First-principles data

monoclinic zirconium(IV) oxide [P21/c, monoclinic], Os dopant on a Zr site (Os_{Zr}), charge -3, spin 1/2, about C1 symmetry, nucleus: Zr with 7 O at 2.05 to 2.36 Å, 3.65 Å from the atom with the most spin by HSE06 hybrid DFT (remark: hardly checked against measurements for such a metal; this charge is never the stable one; the isotropic part is numerically unsure by about 3 MHz; the isotropic part lacks core polarization) → principal ⁹¹Zr hyperfine value (smallest in size) -4.29 MHz, principal ⁹¹Zr hyperfine value (middle in size) -4.88 MHz, principal ⁹¹Zr hyperfine value (largest in size) -6.61 MHz